First-principles data

With DFT-r2SCAN, we obtain for Pd at the Σ13 (431)[-111] symmetric tilt grain boundary in fcc Cu (one solute atom per 0.98 nm²) (remark: not checked against measurements) a surface segregation energy from a substitutional site in bulk Cu, solute left at its as-cleaved site (negative if bound) of -0.09 eV.